Computed values

CoAl24B7N32 (space group No. 1) | PBE0 | volume: 10 Å³ per atom